formula	symmetry	theory	remark	highest phonon wavenumber at q = 0 (without LO–TO splitting) [cm-1]
rhombohedral Ta3VCrN5	R3m	PET-OMat-S (machine-learned potential)	without LO-TO splitting	618